{"compound": "tetragonal Sr₂Ag₄ZnGe₃", "space_group": "P4̄m2, no. 115", "method": "DFT (r2SCAN)", "formation energy [eV/atom]": -0.28}